Computed values

La₅Si₃Br (space group P6₃/mcm), partner: Al(001), face: (0 0 1) by r2SCAN+rVV10 → work of adhesion to Al(001) by r2SCAN+rVV10 1.67 J/m², wetting ratio with Al(001) by r2SCAN+rVV10 0.68